DFT results

Zr<sub>2</sub>Se<sub>3</sub>Te, free-standing 2D crystal | GGA-PBE | average nearest-neighbour interatomic distance: 2.722 Å | thickness d from the bottommost to the topmost atom: 3.603 Å | lattice parameter a: 3.755 Å | lattice constant b: 6.510 Å | mean distance between the zirconium site and the 6 closest atoms: 2.779 Å
NaGaSSe, free-standing 2D crystal, on the lattice of InGaSSe | GGA-PBE | average nearest-neighbour interatomic distance: 2.596 Å | thickness d from the bottommost to the topmost atom: 5.794 Å | mean distance between the sodium site and the 4 closest atoms: 2.790 Å
Ni6SbTe2 in I4mm, +1.12% shear strain between [001] and [100] | GGA-PBEsol | average nearest-neighbour interatomic distance: 2.516 Å | shortest Te–neighbor distance in the first coordination shell: 2.462 Å | longest Te bond length in the first coordination shell: 2.665 Å
SrCo<sub>2</sub>As<sub>2</sub> in I4/mmm, tetragonal, +2.25% shear strain between [001] and [110] | GGA-PBEsol | average nearest-neighbour interatomic distance: 2.476 Å | shortest Co–neighbor distance in the first coordination shell: 2.302 Å | longest Co bond length in the first coordination shell: 2.309 Å
CuPb<sub>3</sub>O<sub>4</sub> in Fmm2, orthorhombic, on the lattice of CuSn3O4 | rev-vdW-DF2 | average nearest-neighbour interatomic distance: 2.062 Å | mean distance between the lead site and the 4 closest atoms: 2.307 Å
Nb<sub>3</sub>Mn<sub>8</sub>Al in P3m1, trigonal, -3% biaxial strain in the (0001) plane, other dimensions held | GGA-PBE | average nearest-neighbour interatomic distance: 2.417 Å | shortest Al–neighbor distance in the first coordination shell: 2.711 Å | longest Al bond length in the first coordination shell: 2.833 Å
In<sub>4</sub>Se in P-42<sub>1</sub>c, tetragonal, on the lattice of In4S | GGA-PBEsol | average nearest-neighbour interatomic distance: 2.949 Å | mean distance between the selenium site and the 8 closest atoms: 2.951 Å
Ag<sub>2</sub>Cu<sub>3</sub> in R-3m, rhombohedral, +1.12% shear strain between [1-100] and [0001] | r²SCAN | average nearest-neighbour interatomic distance: 2.576 Å | shortest Ag–neighbor distance in the first coordination shell: 2.709 Å | longest Ag bond length in the first coordination shell: 2.980 Å
Sr<sub>2</sub>HgCrS<sub>4</sub> in P4/mmm, tetragonal, +3% shear strain between [001] and [100] | GGA-PBEsol | average nearest-neighbour interatomic distance: 2.479 Å | shortest Cr–neighbor distance in the first coordination shell: 2.265 Å | longest Cr bond length in the first coordination shell: 2.265 Å
RbBr in Fm-3m, cubic, on the lattice of RbCl | r²SCAN | average nearest-neighbour interatomic distance: 3.306 Å | mean distance between the bromine site and the 6 closest atoms: 3.306 Å
ScSbSe<sub>2</sub>Te in R3m, rhombohedral, +1.6% biaxial strain in the (0001) plane, other dimensions held | PBE+D3(BJ) | average nearest-neighbour interatomic distance: 2.832 Å | shortest Se–neighbor distance in the first coordination shell: 2.652 Å | longest Se bond length in the first coordination shell: 2.984 Å
Al<sub>6</sub>C<sub>3</sub>O<sub>2</sub> in R-3m, rhombohedral, on the lattice of Al6C3N2 | GGA-PBE | average nearest-neighbour interatomic distance: 1.957 Å | mean distance between the oxygen site and the 4 closest atoms: 1.975 Å
Y<sub>2</sub>Sc<sub>4</sub>InN<sub>7</sub> in I4mm, tetragonal, +0.75% shear strain between [100] and [001] | GGA-PBEsol | average nearest-neighbour interatomic distance: 2.220 Å | shortest Sc–neighbor distance in the first coordination shell: 2.138 Å | longest Sc bond length in the first coordination shell: 2.447 Å
fcc Ni | GGA-PBEsol | average nearest-neighbour interatomic distance: 2.449 Å | lattice parameter a: 3.464 Å | mean distance between the nickel site and the 12 closest atoms: 2.449 Å; vs measured: a = 3.51 Å (fcc)
TaNbCN in P4/mmm, tetragonal, +4.5% uniaxial strain along [001], other dimensions held | r²SCAN | average nearest-neighbour interatomic distance: 2.218 Å | shortest Nb–neighbor distance in the first coordination shell: 2.218 Å | longest Nb bond length in the first coordination shell: 2.324 Å
HfTa2NbC4 in Cmmm, +3% uniaxial strain along [100], other dimensions held | GGA-PBE | average nearest-neighbour interatomic distance: 2.255 Å | shortest Hf–neighbor distance in the first coordination shell: 2.275 Å | longest Hf bond length in the first coordination shell: 2.309 Å
HfTiGe<sub>2</sub>Si<sub>2</sub> in C2, monoclinic, +1.6% uniaxial strain along [001], other dimensions held | r²SCAN | average nearest-neighbour interatomic distance: 2.647 Å | shortest Ti–neighbor distance in the first coordination shell: 2.662 Å | longest Ti bond length in the first coordination shell: 3.370 Å
Mg3Zn5O8 in Pm, +0.75% shear strain between [001] and [010] | GGA-PBE | average nearest-neighbour interatomic distance: 1.992 Å | shortest O–neighbor distance in the first coordination shell: 1.981 Å | longest O bond length in the first coordination shell: 2.022 Å
KNiP<sub>3</sub>O<sub>9</sub> in R3, rhombohedral, +1.5% biaxial strain in the (11-20) plane, other dimensions held | GGA-PBE | average nearest-neighbour interatomic distance: 1.663 Å | shortest P–neighbor distance in the first coordination shell: 1.501 Å | longest P bond length in the first coordination shell: 1.638 Å
AuHO in Aem2, orthorhombic, -2.4% biaxial strain in the (100) plane, other dimensions held | PBE+D3(BJ) | average nearest-neighbour interatomic distance: 1.363 Å | shortest H–neighbor distance in the first coordination shell: 0.989 Å | longest H bond length in the first coordination shell: 0.989 Å
YTeI, free-standing 2D crystal | GGA-PBEsol | average nearest-neighbour interatomic distance: 3.016 Å | thickness d from the bottommost to the topmost atom: 3.559 Å | lattice parameter a: 4.288 Å | mean distance between the yttrium site and the 6 closest atoms: 3.053 Å
GaAl7As4Sb4 in Cm, +3% biaxial strain in the (100) plane, other dimensions held | GGA-PBEsol | average nearest-neighbour interatomic distance: 2.564 Å | shortest As–neighbor distance in the first coordination shell: 2.506 Å | longest As bond length in the first coordination shell: 2.569 Å
NaCl-type AgCl, +3% biaxial strain in the (110) plane, other dimensions held | GGA-PBEsol | average nearest-neighbour interatomic distance: 2.764 Å | shortest Ag–neighbor distance in the first coordination shell: 2.764 Å | longest Ag bond length in the first coordination shell: 2.804 Å
ScVZn<sub>2</sub> in P4/mmm, tetragonal, +2.4% shear strain between [100] and [001] | GGA-PBEsol | average nearest-neighbour interatomic distance: 2.670 Å | shortest V–neighbor distance in the first coordination shell: 2.622 Å | longest V bond length in the first coordination shell: 2.658 Å